DFT results

According to r²SCAN+rVV10, Rb3 Se2 Te2 V1 (Fmm2) has a vanadium electric field gradient (Vzz) of -1.34 ×10²¹ V/m², a vanadium electric field gradient (EFG) asymmetry parameter of 0.21, a magnitude of CQ(V) of 1.68 MHz, a highest nuclear quadrupole resonance frequency of vanadium of 0.359 MHz, a tellurium electric field gradient (Vzz) of 13.1 ×10²¹ V/m² and a tellurium electric field gradient (EFG) asymmetry parameter of 0.73. According to r²SCAN+U, C2 K1 Ni1 O6 (R-3) has an electron occupation of the 2p subshell per oxygen atom of 4.8 and a band center ε_2p − EF of occupied O states of -3.57 eV. At the r²SCAN+rVV10 level, Cl1 Cu1 O2 Ra2 (R-3m) shows an E_f of -2.26 eV/atom. At the r2SCAN level, Ca1 N1 Pd1 (P4₂/mmc) shows a bulk resistivity times mean free path along the axis where the product is largest of 236 ×10⁻¹⁶ Ω m². According to r²SCAN+U, Ba2 H1 O9 V3 (P2₁/m) has an electron effective mass mn* (density of states) of 10 m₀, an effective conduction band density of states (300 K) of 8.5e+20 cm^-3, an energy offset of the next same-spin conduction band of 0.52 eV, a mdh* of 21 m₀, a hole effective density of states (Nv) at 300 K of 2.4e+21 cm^-3 and a VB1–VB2 splitting in the spin channel of the VBM of 0.20 eV. According to r2SCAN, Pt2 Si2 Y1 (Fmmm) has a CIELAB lightness L* of 77, a CIELAB red-green coordinate a* of -1, a b* value of 4 and a chroma (C*ab) of 4. According to r²SCAN shifted to the HSE06 gap, F6 In2 Sn1 Zn1 (R-3) has a refractive index in the long-wavelength limit of 2.21, an ε_inf of 4.89, an index of refraction n for 589 nm light of 2.48, a zero-frequency electronic birefringence Δn(0) of 0.634, a birefringence at 589 nm of 1.018 and an optical absorption edge at 1 μm⁻¹ (direct transitions only) of 2.91 eV. According to r²SCAN+rVV10, Ca1 Sn5 Te6 (C2/m) has a hole effective mass mh* at 4° from the (001) normal of 0.073 m₀, a m*h,b of 0.13 m₀ and a hole eff. mass (4° from a) of 0.21 m₀.